* A-La2O3, pair made of La-site Al and La-site Al, charge 0, atom: O with 5 La at 2.44 to 2.86 Å, 3.6 Å from the defect: r2SCAN ΔSCF (remark: such values missed their lab check) core-level O 1s binding-energy shift (relative to the same site in the perfect crystal) -0.23 eV, core-level O 1s binding-energy shift (relative to the mean over O's sites in the perfect crystal) -0.50 eV, initial-state part of the O 1s shift (relative to the same site in the perfect crystal) -0.30 eV, final-state (screening) part of the O 1s shift (relative to the same site in the perfect crystal) 0.07 eV